DFT results

Ta2Ni12Si7 in P-3 was studied in MACE-MPA-0 (machine-learned potential), where its single-crystal elastic constant C44 equals 101.6 GPa, its Poisson's ratio (Voigt–Reuss–Hill average) equals 0.331, its longitudinal wave velocity of the polycrystalline aggregate equals 5.739 km s⁻¹, its S-wave velocity of the polycrystalline material equals 2.883 km s⁻¹ and its Debye temperature from elastic constants equals 419.9 K. In2Ga5P5Sb2 in R3m was studied in SevenNet-0 (machine-learned potential), where its single-crystal elastic constant C44 equals 17.19 GPa, its Poisson's ratio (Voigt–Reuss–Hill average) equals 0.324, its Vickers hardness HV from an empirical formula equals 3.207 GPa, its longitudinal wave velocity of the polycrystalline aggregate equals 4.182 km s⁻¹, its S-wave velocity of the polycrystalline material equals 2.134 km s⁻¹ and its Debye temperature from elastic constants equals 244.0 K. FeAg8 in I4/mmm was studied in PET-OMat-S (machine-learned potential), where its single-crystal elastic constant C44 equals 34.93 GPa, its Poisson's ratio (Voigt–Reuss–Hill average) equals 0.385, its longitudinal wave velocity of the polycrystalline aggregate equals 3.399 km s⁻¹, its S-wave velocity of the polycrystalline material equals 1.469 km s⁻¹ and its Debye temperature from elastic constants equals 191.0 K. Cd3Zn2S5 in I-4m2 was studied in PET-OMAD-S (machine-learned potential), where its single-crystal elastic constant C44 equals 31.42 GPa, its Poisson's ratio (Voigt–Reuss–Hill average) equals 0.346, its longitudinal wave velocity of the polycrystalline aggregate equals 4.544 km s⁻¹, its S-wave velocity of the polycrystalline material equals 2.207 km s⁻¹ and its Debye temperature from elastic constants equals 261.9 K. CuGa2SbSe2 in I-4m2 was studied in PET-MAD-S 1.6 (machine-learned potential), where its single-crystal elastic constant C44 equals 39.61 GPa, its Poisson's ratio (Voigt–Reuss–Hill average) equals 0.281, its longitudinal wave velocity of the polycrystalline aggregate equals 4.163 km s⁻¹, its S-wave velocity of the polycrystalline material equals 2.298 km s⁻¹ and its Debye temperature from elastic constants equals 263.3 K. LiIn2BiSe2 in I-4m2 was studied in PET-MAD-S 1.6 (machine-learned potential), where its single-crystal elastic constant C44 equals 22.38 GPa, its Poisson's ratio (Voigt–Reuss–Hill average) equals 0.293, its longitudinal wave velocity of the polycrystalline aggregate equals 3.169 km s⁻¹, its S-wave velocity of the polycrystalline material equals 1.713 km s⁻¹ and its Debye temperature from elastic constants equals 183.2 K. Pd2BiTe in P-6m2 was studied in MACE-MPA-0 (machine-learned potential), where its single-crystal elastic constant C44 equals 24.74 GPa, its Poisson's ratio (Voigt–Reuss–Hill average) equals 0.373, its longitudinal wave velocity of the polycrystalline aggregate equals 3.341 km s⁻¹, its S-wave velocity of the polycrystalline material equals 1.506 km s⁻¹ and its Debye temperature from elastic constants equals 178.5 K. Within MACE-MPA-0 (machine-learned potential), CdLa2MnO6 in R-3 is found to have a single-crystal elastic constant C44 of 16.91 GPa, a Poisson's ratio (Voigt–Reuss–Hill average) of 0.418, a longitudinal wave velocity of the polycrystalline aggregate of 4.852 km s⁻¹, a S-wave velocity of the polycrystalline material of 1.821 km s⁻¹ and a Debye temperature from elastic constants of 259.4 K. Within PET-OMat-S (machine-learned potential), CaFeCoC2 in I-4m2 is found to have a single-crystal elastic constant C44 of 30.92 GPa, a Poisson's ratio (Voigt–Reuss–Hill average) of 0.282, a longitudinal wave velocity of the polycrystalline aggregate of 6.670 km s⁻¹, a S-wave velocity of the polycrystalline material of 3.673 km s⁻¹ and a Debye temperature from elastic constants of 537.3 K. FrCrTe2 in R-3m (at the lattice parameters of FrCrSe2) was studied in DFT (r2SCAN), where its single-crystal elastic constant C44 equals 51.17 GPa, its maximum atom-resolved spin moment equals 3.146 Bohr magnetons, its Poisson's ratio (Voigt–Reuss–Hill average) equals 0.319, its longitudinal wave velocity of the polycrystalline aggregate equals 3.998 km s⁻¹, its S-wave velocity of the polycrystalline material equals 2.061 km s⁻¹ and its Debye temperature from elastic constants equals 228.3 K. MnIr4CuGe2 in P4/mmm was studied in PET-OMat-S (machine-learned potential) (remark: not the ground state), where its single-crystal elastic constant C44 equals 76.81 GPa, its highest zone-center phonon frequency of the computed cell equals 260.1 1/cm, its Poisson's ratio (Voigt–Reuss–Hill average) equals 0.437, its longitudinal wave velocity of the polycrystalline aggregate equals 4.096 km s⁻¹, its S-wave velocity of the polycrystalline material equals 1.373 km s⁻¹ and its Debye temperature from elastic constants equals 193.1 K. Within PET-OMAD-S (machine-learned potential), Mg3PtAu2 in P4/mmm is found to have a single-crystal elastic constant C44 of 63.63 GPa and a Poisson's ratio (Voigt–Reuss–Hill average) of 0.383. Within PET-OMat-S+D3(BJ) (machine-learned potential), ordered CrS1.5Se0.5 in P3m1 is found to have a single-crystal elastic constant C44 of 19.19 GPa and a Poisson's ratio (Voigt–Reuss–Hill average) of 0.236. Within DFT (PBEsol), ScAuTe2 in R-3m (at the lattice parameters of ScInTe2) is found to have a single-crystal elastic constant C44 of -157.2 GPa. Ga2Al2As3Sb in P3m1 was studied in GFN1-xTB (tight binding), where its single-crystal elastic constant C44 equals 20.03 GPa, its Poisson's ratio (Voigt–Reuss–Hill average) equals 0.315, its Vickers hardness HV from an empirical formula equals 3.830 GPa, its longitudinal wave velocity of the polycrystalline aggregate equals 4.481 km s⁻¹, its S-wave velocity of the polycrystalline material equals 2.330 km s⁻¹ and its Debye temperature from elastic constants equals 269.2 K. Within MACE-MPA-0 (machine-learned potential), Co4RuNi in P-6m2 is found to have a single-crystal elastic constant C44 of 85.77 GPa, a Poisson's ratio (Voigt–Reuss–Hill average) of 0.288, a longitudinal wave velocity of the polycrystalline aggregate of 6.035 km s⁻¹, a S-wave velocity of the polycrystalline material of 3.295 km s⁻¹ and a Debye temperature from elastic constants of 484.6 K. Within DFT (PBEsol), TaMoCo4 in P-3m1 is found to have a single-crystal elastic constant C44 of 92.05 GPa, a Poisson's ratio (Voigt–Reuss–Hill average) of 0.306, a longitudinal wave velocity of the polycrystalline aggregate of 6.060 km s⁻¹, a S-wave velocity of the polycrystalline material of 3.204 km s⁻¹ and a Debye temperature from elastic constants of 467.1 K. Co7Cu in Fm-3m was studied in DFT (PBEsol), where its single-crystal elastic constant C44 equals 159.7 GPa, its maximum atom-resolved spin moment equals 1.566 Bohr magnetons, its Poisson's ratio (Voigt–Reuss–Hill average) equals 0.301, its longitudinal wave velocity of the polycrystalline aggregate equals 6.381 km s⁻¹, its S-wave velocity of the polycrystalline material equals 3.405 km s⁻¹ and its Debye temperature from elastic constants equals 517.9 K. TiGeO4 in I4_1/amd (at the lattice parameters of ZrGeO4) was studied in PET-OMat-S+D3(BJ) (machine-learned potential), where its single-crystal elastic constant C44 equals 12.65 GPa, its Poisson's ratio (Voigt–Reuss–Hill average) equals 0.366, its longitudinal wave velocity of the polycrystalline aggregate equals 5.926 km s⁻¹, its S-wave velocity of the polycrystalline material equals 2.723 km s⁻¹ and its Debye temperature from elastic constants equals 400.1 K. Fe8Cd in I4/mmm was studied in PET-OMat-S (machine-learned potential), where its single-crystal elastic constant C44 equals 88.08 GPa, its Poisson's ratio (Voigt–Reuss–Hill average) equals 0.302, its longitudinal wave velocity of the polycrystalline aggregate equals 4.964 km s⁻¹, its S-wave velocity of the polycrystalline material equals 2.643 km s⁻¹ and its Debye temperature from elastic constants equals 378.6 K. CH4N2O in P4/nmm was studied in SevenNet-0+D3(BJ) (machine-learned potential), where its single-crystal elastic constant C44 equals 2.24 GPa and its Poisson's ratio (Voigt–Reuss–Hill average) equals 0.371. Within PET-OMat-S (machine-learned potential), Zr6NO in R-3 is found to have a single-crystal elastic constant C44 of 67.15 GPa, a Poisson's ratio (Voigt–Reuss–Hill average) of 0.298, a longitudinal wave velocity of the polycrystalline aggregate of 5.588 km s⁻¹, a S-wave velocity of the polycrystalline material of 2.996 km s⁻¹ and a Debye temperature from elastic constants of 379.1 K. CoNi4Ru2Si4 in P3m1 was studied in PET-OMat-S (machine-learned potential), where its single-crystal elastic constant C44 equals 29.40 GPa, its Poisson's ratio (Voigt–Reuss–Hill average) equals 0.403, its longitudinal wave velocity of the polycrystalline aggregate equals 5.916 km s⁻¹, its S-wave velocity of the polycrystalline material equals 2.382 km s⁻¹ and its Debye temperature from elastic constants equals 348.8 K. ScPd2Cd in Fm-3m was studied in DFT (r2SCAN), where its single-crystal elastic constant C44 equals 58.56 GPa and its Poisson's ratio (Voigt–Reuss–Hill average) equals 0.411. NiAu2InBi in P3m1 was studied in MACE-MPA-0 (machine-learned potential), where its single-crystal elastic constant C44 equals 2.59 GPa, its Poisson's ratio (Voigt–Reuss–Hill average) equals 0.458, its longitudinal wave velocity of the polycrystalline aggregate equals 2.433 km s⁻¹, its S-wave velocity of the polycrystalline material equals 0.680 km s⁻¹ and its Debye temperature from elastic constants equals 80.79 K. CaAg2Se2 in P-3m1 was studied in PET-OMAD-S (machine-learned potential), where its single-crystal elastic constant C44 equals 21.46 GPa, its Poisson's ratio (Voigt–Reuss–Hill average) equals 0.336, its longitudinal wave velocity of the polycrystalline aggregate equals 3.697 km s⁻¹, its S-wave velocity of the polycrystalline material equals 1.839 km s⁻¹ and its Debye temperature from elastic constants equals 218.7 K. W5Mo3 in P4/mmm was studied in SevenNet-l3i5 (machine-learned potential), where its single-crystal elastic constant C44 equals 68.62 GPa, its Poisson's ratio (Voigt–Reuss–Hill average) equals 0.386, its longitudinal wave velocity of the polycrystalline aggregate equals 5.078 km s⁻¹, its S-wave velocity of the polycrystalline material equals 2.185 km s⁻¹ and its Debye temperature from elastic constants equals 291.2 K. Mg2Mn2S3Te in R3m was studied in MACE-MPA-0+D3(BJ) (machine-learned potential), where its single-crystal elastic constant C44 equals 7.14 GPa, its Poisson's ratio (Voigt–Reuss–Hill average) equals 0.395, its longitudinal wave velocity of the polycrystalline aggregate equals 4.133 km s⁻¹, its S-wave velocity of the polycrystalline material equals 1.724 km s⁻¹ and its Debye temperature from elastic constants equals 200.9 K. AgFe2SbTe4 in I-42m was studied in SevenNet-l3i5 (machine-learned potential) (remark: not the ground state; doubtful: it relaxed to a cell whose proportions differ from the given one's by over 8%), where its single-crystal elastic constant C44 equals 1.82 GPa, its Poisson's ratio (Voigt–Reuss–Hill average) equals 0.435, its longitudinal wave velocity of the polycrystalline aggregate equals 2.686 km s⁻¹, its S-wave velocity of the polycrystalline material equals 0.910 km s⁻¹ and its Debye temperature from elastic constants equals 101.5 K. Within PET-OMat-S (machine-learned potential), LuIn3C3 in P6_3/mmc is found to have a single-crystal elastic constant C44 of 61.06 GPa, a Poisson's ratio (Voigt–Reuss–Hill average) of 0.239, a longitudinal wave velocity of the polycrystalline aggregate of 4.908 km s⁻¹, a S-wave velocity of the polycrystalline material of 2.874 km s⁻¹ and a Debye temperature from elastic constants of 374.3 K. Ni5PbGe in P4/mmm (at the lattice parameters of Pt5PbGe) was studied in MACE-MPA-0 (machine-learned potential), where its single-crystal elastic constant C44 equals 6.71 GPa, its Poisson's ratio (Voigt–Reuss–Hill average) equals 0.346, its longitudinal wave velocity of the polycrystalline aggregate equals 2.422 km s⁻¹, its S-wave velocity of the polycrystalline material equals 1.175 km s⁻¹ and its Debye temperature from elastic constants equals 152.2 K. In3VO7 in R3m was studied in PET-MAD-S 1.6 (machine-learned potential), where its single-crystal elastic constant C44 equals 44.00 GPa, its Poisson's ratio (Voigt–Reuss–Hill average) equals 0.384, its longitudinal wave velocity of the polycrystalline aggregate equals 5.152 km s⁻¹, its S-wave velocity of the polycrystalline material equals 2.238 km s⁻¹ and its Debye temperature from elastic constants equals 306.8 K.